Calculated properties

At the r²SCAN level, a (100)-oriented surface of tetragonal TiWN<sub>2</sub> [P4/mmm, No. 123] (a half-occupied layer of WN termination above TiN) shows an outward relaxation of surface W atoms relative to the slab center of -0.41 Å and an outward relaxation of surface N atoms relative to the slab center of -0.15 Å.

According to r²SCAN, the (110) surface of ScZrAl2 [P4/mmm] (ending in ScZrAl2 over ScZrAl2) has an outward relaxation of surface Sc atoms relative to the slab center of 0.11 Å, an outward relaxation of surface Zr atoms relative to the slab center of 0.01 Å and an outward relaxation of surface Al atoms relative to the slab center of -0.11 Å.

At the r²SCAN level, a (001)-oriented surface of orthorhombic CoNi<sub>3</sub> [Pmmm, No. 47] (a half-occupied layer of Ni termination above Ni and Co) shows an outward relaxation of surface Ni atoms relative to the slab center of -0.14 Å.

According to r²SCAN, a (010)-oriented surface of orthorhombic Sr<sub>3</sub>Au<sub>4</sub>Sn<sub>4</sub> [Immm, No. 71] (Sr<sub>3</sub>Au<sub>4</sub>Sn<sub>4</sub> termination above Sr<sub>3</sub>Au<sub>4</sub>Sn<sub>4</sub>) has an outward relaxation of surface Au atoms relative to the slab center of -0.26 Å.

According to r²SCAN, a (001)-oriented surface of orthorhombic Mg<sub>6</sub>Sn<sub>2</sub>Ge [Immm, No. 71] (Mg<sub>2</sub>Sn termination above Mg<sub>2</sub>Ge) has an outward relaxation of surface Mg atoms relative to the slab center of -0.15 Å and an outward relaxation of surface Sn atoms relative to the slab center of 0.14 Å.

At the r²SCAN level, a (10-10)-oriented surface of hexagonal Mn<sub>3</sub>Al<sub>10</sub> [P6<sub>3</sub>/mmc, No. 194] (2 Al termination above 2 Al and Mn) shows an outward relaxation of surface Al atoms relative to the slab center of -0.04 Å.

At the r2SCAN+U level, a (001)-oriented surface of tetragonal K<sub>2</sub>FeP<sub>2</sub>O<sub>7</sub> [P-42<sub>1</sub>m, No. 113] (2 K termination above 2 O) shows an outward relaxation of surface K atoms relative to the slab center of -0.33 Å.

At the r²SCAN level, a (11-21)-oriented surface of trigonal CaBi<sub>2</sub>O<sub>6</sub> [P-31m, No. 162] (a half-occupied layer of Bi termination above O) shows an outward relaxation of surface Bi atoms relative to the slab center of -0.52 Å.

At the r²SCAN level, the (0001) surface of BiHfSbO6 [P-31c] (ending in half a plane of Bi over 3 O) shows an outward relaxation of surface Bi atoms relative to the slab center of -0.40 Å.

According to r²SCAN, a (100)-oriented surface of orthorhombic DyCoSn [Pnma, No. 62] (Dy termination above Co) has an outward relaxation of surface Dy atoms relative to the slab center of -0.27 Å.

According to r²SCAN, a (110)-oriented surface of orthorhombic Cu<sub>2</sub>In<sub>2</sub>O<sub>5</sub> [Pna2<sub>1</sub>, No. 33] (O termination above Cu, InO (out of In<sub>2</sub>O) and InO<sub>3</sub>) has an outward relaxation of surface O atoms relative to the slab center of -0.11 Å.

At the r2SCAN+rVV10 level, a (11-20)-oriented surface of rhombohedral ordered Cd<sub>0.8</sub>Zn<sub>0.2</sub>Te [R3m, No. 160] (Cd<sub>4</sub>ZnTe<sub>5</sub> termination above Cd<sub>4</sub>ZnTe<sub>5</sub>) shows an outward relaxation of surface Zn atoms relative to the slab center of -0.84 Å.

According to r²SCAN, a (01-12)-oriented surface of rhombohedral BiAlF<sub>6</sub> [R-3, No. 148] (F termination above 2 F) has an outward relaxation of surface F atoms relative to the slab center of -0.41 Å.

At the r²SCAN level, a (001)-oriented surface of tetragonal CuMg<sub>2</sub>AlSe<sub>4</sub> [I-42m, No. 121] (a half-occupied layer of Mg termination above 2 Se) shows an outward relaxation of surface Mg atoms relative to the slab center of -2.13 Å.

At the r²SCAN level, a (100)-oriented surface of tetragonal CuAlTeO<sub>6</sub> [P4<sub>2</sub>nm, No. 102] (3 O termination above CuAlTe, pattern: 1 of 2 that end so) shows an outward relaxation of surface O atoms relative to the slab center of 0.14 Å.

According to r²SCAN, the (100) surface of LiIO3 [Pna21] (ending in Li over O) has an outward relaxation of surface Li atoms relative to the slab center of -0.40 Å.